Calculations on Li<sub>3</sub>MnTeO<sub>6</sub> in C2, monoclinic with r²SCAN+U yield a shortest Te–O distance of 1.89 Å, a shortest Mn–O distance of 1.92 Å and a shortest Li–O distance of 2.03 Å.